compound	system	theory	remark	theoretical change in the band gap on doping (between the host-like band edges) [eV]
wurtzite CdS (P63mc) with Al on 2.78% of the Cd sites (5.5×10²⁰ cm⁻³)	periodic array of neutral dopants, at the undoped r2SCAN+rVV10 lattice, no spin-orbit coupling	TASK on r2SCAN geometries	the same calculation in HSE06 missed its lab check	-0.045
InSb (space group F-43m) doped with 4.5×10²⁰ cm⁻³ Mg occupying 3.12% of the In sublattice	periodic array of neutral dopants, at the undoped r2SCAN+rVV10 lattice, no spin-orbit coupling	LAK on r2SCAN geometries	the same calculation in HSE06 missed its lab check	0.054
heavily manganese-doped ZnO (P63mc, 2.78% of the zinc replaced, 1.2×10²¹ dopant atoms/cm³)	periodic array of neutral dopants, at the undoped r2SCAN lattice, no spin-orbit coupling	LAK on r2SCAN geometries	not checked against measurements; other states lie between the host-like edges	0.087
crystalline germanium (Fd-3m) doped to 1.4×10²¹ cm⁻³ with substitutional zinc (3.12 atomic percent)	periodic array of neutral dopants, at the undoped r2SCAN lattice, no spin-orbit coupling, conduction band edge taken at L	HSE06 on r2SCAN geometries	this method missed its lab check; the band edge that is followed isn't the host's outermost in this method	-0.201
rutile GeO₂ (P42/mnm) with Nb at 4.17% of the Ge positions and a dopant density of 1.5 × 10²¹ /cm³	periodic array of neutral dopants, at the undoped r2SCAN lattice, no spin-orbit coupling	DFT-r2SCAN	not checked against measurements; other states lie between the host-like edges	0.231
ZnO (space group P63mc) doped with 1.2×10²¹ cm⁻³ V (2.78% of the Zn sublattice)	periodic array of neutral dopants, at the undoped r2SCAN lattice, no spin-orbit coupling	HSE06 on r2SCAN geometries	this method missed its lab check	-0.075
wurtzite-structure CdS (P6₃mc) with an Cl concentration of 1.2×10²¹ cm⁻³, i.e. 6.25% of the S replaced	periodic array of neutral dopants, at the undoped r2SCAN+rVV10 lattice, no spin-orbit coupling	LAK on r2SCAN geometries	the same calculation in HSE06 missed its lab check	-0.102
InSb (space group F-43m) doped with 4.5×10²⁰ cm⁻³ Cd occupying 3.12% of the In sublattice	periodic array of neutral dopants, at the undoped r2SCAN+rVV10 lattice, no spin-orbit coupling	LAK on r2SCAN geometries	the same calculation in HSE06 missed its lab check	-0.005
GaP (space group F-43m) doped with 7.7×10²⁰ cm⁻³ Sn occupying 3.12% of the Ga sublattice	periodic array of neutral dopants, at the undoped r2SCAN lattice, no spin-orbit coupling	TASK on r2SCAN geometries	the same calculation in HSE06 missed its lab check	-0.081
heavily hafnium-doped GaN (P63mc, 2.78% of the gallium replaced, 1.2×10²¹ dopant atoms/cm³)	periodic array of neutral dopants, at the undoped r2SCAN lattice, no spin-orbit coupling	HSE06 on r2SCAN geometries	this method missed its lab check	-0.054
cubic SiC (3C, F-43m) with 6.25% of the silicon atoms replaced by lead (3.0×10²¹ cm⁻³)	periodic array of neutral dopants, at the undoped r2SCAN lattice, no spin-orbit coupling	LAK on r2SCAN geometries	the same calculation in HSE06 missed its lab check	0.012
InAlP₂ in space group P-4m2 doped to 6.8×10²⁰ cm⁻³ with Te on the P sublattice (3.12% of sites)	ordered alloy, periodic array of neutral dopants, at the undoped r2SCAN lattice, no spin-orbit coupling	TASK on r2SCAN geometries	the same calculation in HSE06 missed its lab check; the band edge that is followed isn't the host's outermost in this method	-0.056
InAlP₂ (space group P-4m2) in which Zn replaces 3.12% of the Al atoms (3.4×10²⁰ cm⁻³)	ordered alloy, periodic array of neutral dopants, at the undoped r2SCAN lattice, no spin-orbit coupling	TASK on r2SCAN geometries	the same calculation in HSE06 missed its lab check; the band edge that is followed isn't the host's outermost in this method	-0.029
ZnO (space group P6_3mc) doped with 5.9×10²⁰ cm⁻³ of P replacing 1.39% of the Zn atoms	periodic array of neutral dopants, at the undoped r2SCAN lattice, site symmetry 3m, no spin-orbit coupling	TASK on r2SCAN geometries	the same calculation in HSE06 missed its lab check	-0.177
InSb (space group F-43m) doped with 4.5×10²⁰ cm⁻³ P occupying 3.12% of the Sb sublattice	periodic array of neutral dopants, at the undoped r2SCAN+rVV10 lattice, no spin-orbit coupling	LAK on r2SCAN geometries	the same calculation in HSE06 missed its lab check	-0.064
W-site-doped 2H-WSe₂ (P63/mmc) with an atomic ratio Mo/(W + Mo) of 4.17% (6.7×10²⁰ cm⁻³)	bulk layered crystal, periodic array of neutral dopants, at the undoped r2SCAN+rVV10 lattice, no spin-orbit coupling	HSE06 on r2SCAN+rVV10 geometries	this method missed its lab check	-0.004
InGaZnO₄ (R3m) doped with niobium to 4.9×10²⁰ atoms/cm³ (4% of the gallium sites)	crystal with Ga and Zn in separate layers, periodic array of neutral dopants, at the undoped r2SCAN lattice, site symmetry m, no spin-orbit coupling	LAK on r2SCAN geometries	the same calculation in HSE06 missed its lab check	0.017
2H-MoTe2 (P63/mmc) with V on 3.12% of the Mo sites (4.1×10²⁰ cm⁻³)	bulk layered crystal, periodic array of neutral dopants, at the undoped r2SCAN+rVV10 lattice, no spin-orbit coupling	LAK on r2SCAN+rVV10 geometries	the same calculation in HSE06 missed its lab check	-0.034
cubic BN (F-43m) with a 3.12% Ge fraction on the B sublattice (2.7×10²¹ cm⁻³)	periodic array of neutral dopants, at the undoped r2SCAN lattice, no spin-orbit coupling	TASK on r2SCAN geometries	the same calculation in HSE06 missed its lab check	-0.195
InP:Hg (F-43m, [Hg] = 1.2×10²¹ cm⁻³, 6.25% of the In sublattice)	periodic array of neutral dopants, at the undoped r2SCAN+rVV10 lattice, no spin-orbit coupling	LAK on r2SCAN geometries	the same calculation in HSE06 missed its lab check	-0.153
hafnium-doped α-Ga₂O₃, R-3c, with Hf substituting for 1.56% of the Ga atoms (6.5×10²⁰ /cm³)	periodic array of neutral dopants, at the undoped r2SCAN lattice, no spin-orbit coupling	DFT-r2SCAN	the same calculation in HSE06 missed its lab check	0.049
GaN (space group P6_3mc) doped with 6.1×10²⁰ cm⁻³ of Sc replacing 1.39% of the Ga atoms	periodic array of neutral dopants, at the undoped r2SCAN lattice, no spin-orbit coupling	LAK on r2SCAN geometries	the same calculation in HSE06 missed its lab check	0.057
β-Ga₂O₃:Se (C2/m, [Se] = 6.3×10²⁰ cm⁻³, on 1.11% of O sites)	periodic array of neutral dopants, site beside 3 Ga (1 of them tetrahedral), at the undoped r2SCAN lattice, no spin-orbit coupling	DFT-r2SCAN	the same calculation in HSE06 missed its lab check; other states lie between the host-like edges	0.110
β-Ga2O3 (C2/m) with B on 1.67% of the Ga sites (6.3×10²⁰ cm⁻³)	periodic array of neutral dopants, site beside 4 O, at the undoped r2SCAN lattice, site symmetry m, no spin-orbit coupling	LAK on r2SCAN geometries	the same calculation in HSE06 missed its lab check; another form is close in energy, and other methods may prefer it; other states lie between the host-like edges	0.013
GaP (space group F-43m) doped with 3.9×10²⁰ cm⁻³ S occupying 1.56% of the P sublattice	periodic array of neutral dopants, at the undoped r2SCAN lattice, no spin-orbit coupling	DFT-r2SCAN	the same calculation in HSE06 missed its lab check	-0.008
P63mc 4H-SiC with 1.56% substitution of C by Mg (7.6×10²⁰ cm⁻³)	periodic array of neutral dopants, site beside 4 Si (hexagonal), at the undoped r2SCAN lattice, site symmetry m, no spin-orbit coupling	DFT-r2SCAN	not checked against measurements; another form is close in energy, and other methods may prefer it; other states lie between the host-like edges	0.181
cubic SrTiO₃ (Pm-3m) with a 12.5% Nb fraction on the Ti sublattice (2.1×10²¹ cm⁻³)	periodic array of neutral dopants, at the undoped r2SCAN lattice, no spin-orbit coupling	HSE06 on r2SCAN geometries	this method missed its lab check; forms that distort the whole host were lower	0.054
BP (space group F-43m) doped with 6.7×10²⁰ cm⁻³ Sn occupying 1.56% of the B sublattice	periodic array of neutral dopants, at the undoped r2SCAN lattice, no spin-orbit coupling	TASK on r2SCAN geometries	the same calculation in HSE06 missed its lab check	-0.084
rutile GeO₂ (P42/mnm) with Cl at 2.08% of the O positions and a dopant density of 1.5 × 10²¹ /cm³	periodic array of neutral dopants, at the undoped r2SCAN lattice, no spin-orbit coupling	DFT-r2SCAN	the same calculation in HSE06 missed its lab check	-0.009
SiGe:Cd (F-43m, [Cd] = 1.5×10²¹ cm⁻³, 6.25% of the Ge sublattice)	ordered alloy, periodic array of neutral dopants, at the undoped r2SCAN lattice, no spin-orbit coupling	DFT-r2SCAN	the same calculation in HSE06 missed its lab check	-0.330
AlN (space group P6_3mc) doped with 6.7×10²⁰ cm⁻³ of O replacing 1.39% of the N atoms	periodic array of neutral dopants, at the undoped r2SCAN lattice, no spin-orbit coupling	DFT-r2SCAN	the same calculation in HSE06 missed its lab check	-0.142
In₂O₃:Te (Ia-3, [Te] = 9.5×10²⁰ cm⁻³, 3.12% of In sites)	periodic array of neutral dopants, site beside 6 O, at the undoped r2SCAN lattice, site symmetry 3, no spin-orbit coupling	LAK on r2SCAN geometries	the same calculation in HSE06 missed its lab check; another form is close in energy, and other methods may prefer it	0.433